| Formula | Space group | Functional | Density ρ [g/cc] | Energy above the convex hull of competing phases [meV atom⁻¹] | E_coh [eV per atom] | N(E_F) [per eV per atom] |
|---|---|---|---|---|---|---|
| ScZr4N | C2/c | DFT-r2SCAN | 5.76 | 63 | 5.92 | 0.95 |